Calculated properties

Within r2SCAN ΔSCF on r2SCAN+rVV10 geometries, a surface Mo atom (bonded to O and 10 Mo, and to O of the adsorbate; 1.1 Å below the adsorbate-free surface's top heavy atom) beside reacted dicobalt hexacarbonyl tert-butylacetylene (rearranged) on O-covered Mo(110) (0.50 ML, threefold sites, 2×1) (coverage 0.55 × 10¹⁴ cm⁻²) (remark: its lab check passed, but had no case like this; other products may be lower) is found to have a BE(Mo 3d5/2) relative to the Fermi edge with single-line experimental calibration of 228.25 eV, a ΔBE(Mo 3d5/2) vs. the substrate peak of 0.36 eV, a ΔBE_initial(Mo 3d5/2) vs. substrate peak of 0.47 eV and a relaxation contribution to the Mo 3d5/2 chemical shift with respect to the substrate peak of -0.11 eV.